First-principles data

- Hf2Ga2Al in Fdd2, (120) surface: r2SCAN γ<sub>surf</sub> 1.73 J/m²
- Ti<sub>6</sub>C<sub>5</sub> in C2/m, #12: r2SCAN+rVV10 ρ 4.75 g/cc, energy above the convex hull of competing phases -22 meV atom⁻¹, cohesive energy E<sub>c</sub> 7.20 eV atom⁻¹, density of states at the Fermi level 0.27 per eV per atom
- Ruddlesden-Popper Sr<sub>2</sub>TiO<sub>4</sub> in I4/mmm, #139, lanthanum-on-strontium substitution: the study of a defect (r2SCAN, against HSE06's band edges) energy of formation of the defect with the Fermi energy at the gap centre, in the growth limit that favours it -2.25 eV
- IrGa<sub>4</sub>Al in I4/mcm, #140, compare: elements: LDA LDA equilibrium volume 15.96 Å3/atom, E<sub>form</sub> calculated within the LDA -0.341 eV atom⁻¹